{"formula": "Nb8Sn", "sg": "I4/mmm, #139", "xc": "WC", "D(E) averaged from about 0.2 eV below to about 0.2 eV above EF [states/eV per atom]": 1.142}
{"formula": "Ti2Co3Ni", "sg": "R-3m, #166", "case": "substitutional Sc on the Ti site (Sc_Ti), 1 out of 8", "xc": "r²SCAN", "spin polarization ratio near the Fermi energy [%]": -27.85, "net spin magnetization integrated over the cell [Bohr magnetons]": 11.23, "largest single-site spin moment (m_max) [Bohr magnetons]": 1.605}
{"formula": "Ta12Cr(10-11)", "sg": "R-3m, #166", "case": "thickness t = 9.2 Å", "xc": "HSE12", "work function φ [eV]": 4.2}
{"formula": "CaSc2O4", "sg": "I41/amd, #141", "xc": "vdW-DF2", "calculated widest band gap in the vicinity of the Fermi level [eV]": 3.745, "calculated energy of the lowest unoccupied state relative to the highest occupied state [eV]": 3.745}